Calculated properties

orthorhombic NbMo2In9 [No. 69] by PET-OMat-S (machine-learned potential) -> cell volume per atom 20.9 Å3/atom
cubic MgScNi4 [No. 216] by r2SCAN meta-GGA -> crystal density 6.463 g/cm³, avg. NN distance rNN 2.528 angstrom, unit cell dimension a 6.786 angstrom, average distance from the Sc site to its 16 nearest neighbors 2.846 angstrom
tetragonal Nb3IrPd2 [No. 123] by HSE06 hybrid DFT -> D(E) averaged from about 0.2 eV below to about 0.2 eV above EF 0.586 states/eV per atom
tetragonal CaPtSi3 [No. 107] by SevenNet-0 (machine-learned potential) -> cell volume per atom 17.8 Å3/atom
rhombohedral PdNiSi4 [No. 166] by HSE06 hybrid DFT (remark: without LO-TO splitting) -> highest-frequency Γ mode without LO–TO splitting 361 cm-1
orthorhombic SrCaPdGa [No. 38] by DFT-LDA -> cell volume per atom 25.3 Å3/atom
In2PBi [P3m1] by r2SCAN meta-GGA -> ΔHf -0.13 eV/atom
orthorhombic Pd9AlIn2 [No. 71], +1.6% biaxial strain in the (001) plane by DFT (PBEsol) (remark: without LO-TO splitting) -> highest-frequency Γ mode without LO–TO splitting 247 cm-1
KLi6AsO6 [R-3m] by AM05 -> me* 0.50 m₀
orthorhombic PtPdAgIn [No. 47] by DFT (PBEsol) -> D(E) averaged from about 0.2 eV below to about 0.2 eV above EF 0.208 states/eV per atom, average Fermi velocity 6.093 10⁵ m/s, Hill-averaged shear modulus GH 63.02 GPa, polycrystalline Young's modulus (Hill) 168.1 GPa, Poisson's ratio from the Hill-averaged bulk and shear moduli 0.333, longitudinal sound speed in the polycrystalline material 4.339 km s⁻¹
rhombohedral In4BNP4 [No. 160] by r2SCAN meta-GGA -> crystal density 4.863 g/cm³, avg. NN distance rNN 2.270 angstrom, unit cell dimension a 3.862 angstrom, c-axis length 48.22 angstrom, In-site bond distance averaged over the first neighbor shell 2.422 angstrom
Ta2ZrC3 [P4/nmm] by BEEF-vdW -> cell volume per atom 11.8 Å3/atom